{"formula": "gamma-titanium aluminide", "xc": "DFT-PBEsol", "electronic DOS in a window of about ±0.2 eV centered on the Fermi energy [states/eV per atom]": 0.897, "Fermi velocity averaged over the Fermi surface [10⁵ m/s]": 3.743, "energy per atom referenced to the P3m1 structure [meV per atom]": -309.5}
{"formula": "trigonal Au1 Bi1 Cu1 Sb1", "sg": "P3m1, #156", "xc": "DFT (r2SCAN)", "electronic DOS in a window of about ±0.2 eV centered on the Fermi energy [states/eV per atom]": 0.388}
{"formula": "hexagonal Cl1 P1 W1", "sg": "P-6m2, #187", "case": "fixed WPBr cell", "xc": "DFT (LDA)", "electronic DOS in a window of about ±0.2 eV centered on the Fermi energy [states/eV per atom]": 0.868}
{"formula": "monoclinic Ge1 Pt4 Si3", "sg": "Pm, #6", "xc": "DFT (LDA)", "electronic DOS in a window of about ±0.2 eV centered on the Fermi energy [states/eV per atom]": 0.230}
{"formula": "orthorhombic Ge1 Ni2 Si1", "sg": "Pmm2, #25", "xc": "WC", "electronic DOS in a window of about ±0.2 eV centered on the Fermi energy [states/eV per atom]": 0.308, "Fermi velocity averaged over the Fermi surface [10⁵ m/s]": 5.868}
{"formula": "tetragonal Fe2 La1 P2", "sg": "I4/mmm, #139", "xc": "DFT-PBEsol", "electronic DOS in a window of about ±0.2 eV centered on the Fermi energy [states/eV per atom]": 0.695, "unscreened plasma energy averaged over polarisation directions [eV]": 4.062, "in-plane Drude plasma frequency [eV]": 3.566, "intraband plasma frequency ω_p (E ∥ c) [eV]": 4.906, "ρ × λ (directional average) [10⁻¹⁶ Ω m²]": 11.22, "ρλ perpendicular to the c-axis [10⁻¹⁶ Ω m²]": 14.30}
{"formula": "tetragonal As2 La1 Pd2", "sg": "I4/mmm, #139", "xc": "rSCAN", "electronic DOS in a window of about ±0.2 eV centered on the Fermi energy [states/eV per atom]": 0.301}
{"formula": "CsCl-type PdAl", "xc": "r2SCAN+SOC", "electronic DOS in a window of about ±0.2 eV centered on the Fermi energy [states/eV per atom]": 0.304, "Fermi velocity averaged over the Fermi surface [10⁵ m/s]": 10.89}
{"formula": "Y3Ti3Al2C2", "sg": "P4mm", "case": "+4.5% biaxial strain in the (100) plane, other dimensions held", "xc": "DFT (r2SCAN)", "electronic DOS in a window of about ±0.2 eV centered on the Fermi energy [states/eV per atom]": 0.784}
{"formula": "monoclinic Au2 Cu1 In1 Sn4", "sg": "P2/m, #10", "case": "+1.5% uniaxial deformation along [100]", "xc": "WC", "electronic DOS in a window of about ±0.2 eV centered on the Fermi energy [states/eV per atom]": 0.430}
{"formula": "monoclinic C3 Si5", "sg": "Pm, #6", "case": "at a pressure of 12 GPa", "xc": "PBEsol+D3", "electronic DOS in a window of about ±0.2 eV centered on the Fermi energy [states/eV per atom]": 0.233}
{"formula": "tetragonal C2 Ta1 Ti1", "sg": "P4/mmm, #123", "case": "+2.4% uniaxial deformation along [100]", "xc": "DFT-PBE", "electronic DOS in a window of about ±0.2 eV centered on the Fermi energy [states/eV per atom]": 0.304, "Fermi velocity averaged over the Fermi surface [10⁵ m/s]": 6.869, "energy relative to the unstrained structure [meV per atom]": 9.020, "uniaxial stress σ (positive in tension) [GPa]": 11.25}